We ran r2SCAN on post-perovskite CaO3Pt and found that its frequency of the most intense Raman mode is 573 1/cm, its Raman peak area percent (strongest line) is 41, its scattering efficiency of the strongest Raman-active phonon is 1200 ×10⁻⁹ per cm per sr, its total Raman efficiency S_tot is 2900 ×10⁻⁹ per cm per sr and its average electronic contribution to the dielectric constant is 6.39.